DFT results

With r2SCAN, we obtain for hexagonal Hf2Ti2AlN3 in P6_3/mmc an average DOS within approximately ±0.4 eV of the Fermi level of 0.265 states/eV per atom. Calculations on C substituting for N (site 2 of 4) in MoWN2 in P3m1 (1 in 16) with r²SCAN+D3(BJ)-ATM yield an average DOS within approximately ±0.4 eV of the Fermi level of 0.332 states/eV per atom. Calculations on substitutional As on the Na site (AsNa) in cubic Au2Na in Fd-3m (on 1 of 8 sublattice sites) with PBE+D3(BJ) (remark: doubtful: the cell isn't fully relaxed) yield an average DOS within approximately ±0.4 eV of the Fermi level of 0.283 states/eV per atom. With r2SCAN, we obtain for hexagonal SnSi3 in P-6m2 (remark: doubtful: the k-mesh, or the interpolation on it, may be too coarse) an average DOS within approximately ±0.4 eV of the Fermi level of 0.077 states/eV per atom. Calculations on tetragonal SrSnP in P4/nmm with PBE (remark: doubtful: the average over energy may be far from the value at the Fermi level itself, and can even change the other way) yield an average DOS within approximately ±0.4 eV of the Fermi level of 0.256 states/eV per atom. Calculations on As substituting for S (site 1 of 2) in Pt4S2Se5Te in Cm (16.7% As) with PBE yield an average DOS within approximately ±0.4 eV of the Fermi level of 0.253 states/eV per atom. Calculations on substitutional Sb on the Sn site (SbSn) in cubic IrSn2 in Fm-3m (Sb doping level: 6.25%) with PBE (remark: doubtful: the k-mesh, or the interpolation on it, may be too coarse) yield an average DOS within approximately ±0.4 eV of the Fermi level of 0.412 states/eV per atom. Calculations on substitutional Ge on the As site (GeAs) in tetragonal Fe4AsP in P4mm (on 1 of 4 sublattice sites) with PBE (remark: not the ground state) yield an average DOS within approximately ±0.4 eV of the Fermi level of 0.999 states/eV per atom, a total spin magnetic moment of the cell of 25.04 μB and a maximum site-projected spin moment of 2.216 μB. With LDA, we obtain for substitutional N on the C site (NC) (site 4 of 4) in monoclinic Si5C4Ge in Cm (N doping level: 25%) an average DOS within approximately ±0.4 eV of the Fermi level of 0.171 states/eV per atom. With PBEsol, we obtain for Zr substituting for Ti in TiNiSi2 in P4/mmm (12.5% Zr) an average DOS within approximately ±0.4 eV of the Fermi level of 0.499 states/eV per atom. With PBE+D3(BJ), we obtain for As substituting for S (site 2 of 4) in HfZrS2Te2 in Pm (12.5% As) an average DOS within approximately ±0.4 eV of the Fermi level of 0.236 states/eV per atom. With revPBE, we obtain for trigonal Si2CGe in P3m1 an average DOS within approximately ±0.4 eV of the Fermi level of 0.187 states/eV per atom.